Computed values

When a C atom (in C7H9Ru; bonded to 2 H and 2 C) of the adsorbed product of the step O-H* + Ru(EtCp)(dmpd) → O-Ru(EtCp)* + Hdmpd (dmpd = 2,4-dimethylpentadienyl) on α-cristobalite SiO$_2$(101) with 4.9 Q³ silanols/nm² (surface concentration Γ = 0.61 nm⁻²) is calculated with r2SCAN on r2SCAN+rVV10 geometries (remark: the product may have lower forms), the Bader charge of C (ground state) is 0.06 e, the Bader charge of C (with the core hole, counting its charge) is -1.10 e and the adsorbate's gain of Bader electrons with the core hole (which overstates the charge transfer) is 0.09.